Q: What does r2SCAN give for ZrVB3 (Cmcm)?
A: The interband ε_2 at 3 eV is 16 and the interband ε_2 at 5 eV is 10.

Task: estimate the r2SCAN result for Mg2Rh2Ga (P4/mbm, #127).
Answer: V_zz(Ga) 16.3 ×10²¹ V/m², quadrupole asymmetry parameter for gallium 0.00, magnitude of the Ga quadrupole coupling constant 67.3 MHz and Ga NQR frequency ν_NQR (highest line) 33.6 MHz

Q: What does r2SCAN give for Ti2BiS (R3m, #160)?
A: The average imaginary part of the interband relative permittivity (800–2500 nm) is 34.

Task: estimate the r2SCAN result for SrPt2Ga2 (I4/mmm, #139).
Answer: real part ε_1 of the complex permittivity for 633 nm light -12 and absorptive part ε_2 of the complex permittivity for 633 nm light 12